According to GFN1-xTB (tight binding), SnGeSi [P3m1, No. 156] (under biaxial strain of -1% in the (0001) plane) has a min. optical phonon freq. at Γ (imag. as negative) of 29.54 cm⁻¹.
According to PET-OMAD-S (machine-learned potential), Sr₂RuGa [R3m, No. 160] has a min. optical phonon freq. at Γ (imag. as negative) of 75.05 cm⁻¹.
According to r2SCAN, ReInAl₂ [I4/mmm, No. 139] has a min. optical phonon freq. at Γ (imag. as negative) of 71.78 cm⁻¹.
At the r2SCAN level, Pb₆S₅ [C2/m, No. 12] shows a min. optical phonon freq. at Γ (imag. as negative) of -59.72 cm⁻¹.